Simulation summary

Q: What does PET-OMat-S (machine-learned potential) give for WVC2 (P31m) (remark: without LO-TO splitting)?
A: The maximum zone-center phonon frequency (no LO-TO splitting) is 761 1/cm.

Task: estimate the MACE-MPA-0 (machine-learned potential) result for BaB2PbO6 (R-3) (remark: without LO-TO splitting).
Answer: maximum zone-center phonon frequency (no LO-TO splitting) 1119 1/cm